Within DFT (PBE), neutral lithium in an interstitial position (Li_i) in Ti3AlN4 (No. 156) (relative to the pure elements, supercell of 32 atoms) (remark: doubtful: it includes the strain energy of another functional's geometry) is found to have a ΔE_f of 1.43 eV.
Rubidium at a substitutional site (RbCs) in hcp Cs (1 in every 36 substituted) was studied in DFT (PBE), where its density of states within about 0.4 eV of the Fermi energy equals 1.216 states/eV per atom.
Within DFT (PBE), a slab cut parallel to the (001) plane of SnO2 (~8 Å thick, outermost Sn replaced by Si) is found to have an electron affinity of 7.28 eV.
A two-dimensional structure of Sn3GeS4Se4 (No. 156) (1 ML) was studied in PET-OMat-S+D3(BJ) (machine-learned potential), where its ΔE_f equals -0.30 eV/atom.